Crystal, Symmetry, System, Theory, Remark, Result
ZnInGaO4 (zinc indium gallium oxide), R3m, rhodium on the indium site, HSE06 hybrid DFT, -, zero phonon line (electron capture at charge +1) 1.89 eV; relaxation energy (electron capture at charge +1) 0.73 eV; mean phonon energy (electron capture at charge +1) 67 meV; lower bound on the Huang Rhys factor (electron capture at charge +1) 11.0; classical barrier to nonradiative capture (electron capture at charge +1) 0.46 eV; emission peak if radiative (electron capture at charge +1) 1.16 eV
gas-phase ion-pair formation e⁻ + ZnEt(tBu) → ZnEt⁻ + tBu⁺ + e⁻, -, -, r2SCAN-D4//ωB97X-D3(BJ), not checked against measurements, thermochemical threshold energy at 0 K 8.31 eV
iPrOH adsorbed on bare NiAl(110), -, "intact molecule, surface coverage 1.08 nm^-2", r2SCAN+rVV10, this method missed its lab check, adsorption energy (negative if bound) -0.94 eV
"layered hexagonal phase of GaN with a boron cation fraction of 16.7%, constrained to stay flat", -, "epitaxially strained to the (0001) plane of the wurtzite phase at +2% biaxial strain, single Ga40B8N48 SQS", r2SCAN+rVV10, not checked against measurements, energy relative to the wurtzite film 381.4 meV per formula unit
gaseous WO2(OiPr)2⁺, -, "doublet, cation of: diisopropoxodioxotungsten", ωB97X-D3(BJ), -, shortest W-O distance (center to ligand) 1.682 Å; longest W-O distance (center to ligand) 1.869 Å; smallest O-W-O angle 102 degrees; largest O-W-O angle 112 degrees
Sr-doped tetragonal (P42/nmc) ZrO2 with Sr on 3.12% of cation sites and compensating vacancies on 1.56% of O sites, -, "+3% biaxial strain relative to the polar phase's (111) plane, lowest-energy orientation for this phase, one Zr31SrO63 SQS cell", HSE06 on r2SCAN+rVV10 geometries, "the same calculation in r2SCAN+rVV10 missed its lab check; the tetragonal cell is distorted, and is tetragonal only on average", energy relative to the polar Pca21 film -11.0 meV per formula unit
T-phase (P42/nmc) HfO2 (110) film with 6 layers of metal ions and vacuum on both sides, -, "indexing cell: 3.6 × 3.6 × 5.2 Å, surface substitution: O → 2 F, count on each face: 2 per 26 Å² cell", PBEsol on r2SCAN+rVV10 geometries, not checked against measurements, energy of the crystal that it was cut from relative to the bulk monoclinic (P21/c) phase 134.8 meV per cation
"TiN(111), with a full layer of O in the places of the next N, and H on one O in three", -, "C atom (in C3H9Si; bonded to 3 H and Si; one of 3 alike) of the adsorbed product of the step O-H* + SiMe3(NMe2) → O-SiMe3* + HNMe2, coverage 1.08 per nm²", r2SCAN ΔSCF on r2SCAN+rVV10 geometries, not checked against measurements; an idealized termination; the product may have lower forms, "initial-state part of the C 1s shift (relative to C bonded to 3 H and Si in gaseous SiMe3(NMe2), after adding the adsorbate-free surface's work function) -0.39 eV"
single Ag adatom on free-standing monolayer h-BN with one B monovacancy under 2% biaxial tensile strain, -, -, HSE06+rVV10 on r2SCAN+rVV10 geometries, not checked against measurements; assumes that the spin changes freely; leaving the opening costs more, barrier to pass through the sheet from where it lands 1.30 eV
diamond cubic Si, Fd-3m, "Fe on Si's site, charge 0, spin 2, about Cs symmetry, nucleus: Si with 3 Si at 2.33 to 2.37 Å and 1 Fe at 2.39 Å, 2.39 Å from the atom with the most spin, mean of 2 alike", r2SCAN on HSE06 geometries, -, net spin on the atom (in its Voronoi cell) 0.085 electrons
"decomposition CH2CH* → CH2C* + H* over Si-terminated IrSi(011), indexed with b < a < c", -, -, harmonic transition-state theory on r2SCAN+rVV10//rev-vdW-DF2, the same calculation in rev-vdW-DF2 missed its lab check on barriers, "log10 of the forward rate constant in s⁻¹ (200 °C) -1.0; log10 of the forward rate constant in s⁻¹ (300 °C) 1.6; log10 of the forward rate constant in s⁻¹ (400 °C) 3.4; log10 of the backward rate constant in s⁻¹ (300 °C, per site at unit coverages) 5.0"
gas-phase dissociative electron attachment e⁻ + GeH2(tBu) → GeH2 + tBu⁻, -, -, r2SCAN-D4//ωB97X-D3(BJ), not checked against measurements, thermochemical threshold energy at 0 K 2.00 eV
gaseous GeOF2⁻, -, "doublet, anion of: difluorooxogermanium", ωB97X-D3(BJ), -, Hirshfeld charge on the Ge atom 0.23 e; Hirshfeld charge on the O atom -0.57 e; Hirshfeld charge on each F atom -0.33 e; Hirshfeld spin population on the Ge atom 0.56; Hirshfeld spin population on the O atom 0.30; Hirshfeld spin population on each F atom 0.07
reaction Ni(CH2CHCH2)(Cp)* → Ni(CH2CHCH)(Cp)* + H* on Ni-terminated δ-Ni2Si(100) (axes b < a < c), -, -, r2SCAN+rVV10//rev-vdW-DF2, this method puts whole depositions too far uphill, reaction energy (each species adsorbed separately) 0.12 eV
Si on Ga's site with added H near the interface of amorphous Al2O3 on amorphous InGa3Zn2O8, -, 2.0 Å into the amorphous InGa3Zn2O8 from interface 1, r2SCAN meta-GGA, one site in one model; the passivant doesn't stay bonded at the defect; its depth differs with its charge; not checked against measurements, binding energy (positive if bound) relative to a free H atom (Fermi level at the VBM of amorphous InGa3Zn2O8) 4.49 eV; binding energy (positive if bound) relative to a free H atom (Fermi level at mid-gap of amorphous InGa3Zn2O8) 3.63 eV; binding energy (positive if bound) relative to a free H atom (Fermi level at the CBM of amorphous InGa3Zn2O8) 2.78 eV
"B-doped Si3Ge (P-4m2, 2.08% of Si sites substituted, 7.5×10²⁰ cm⁻³)", -, "ordered alloy, periodic array of neutral dopants, site beside 4 Si, at the undoped r2SCAN lattice, site symmetry -42m, no spin-orbit coupling", HSE06 on r2SCAN geometries, "not checked against measurements; another form is close in energy, and other methods may prefer it", number of free holes per dopant 1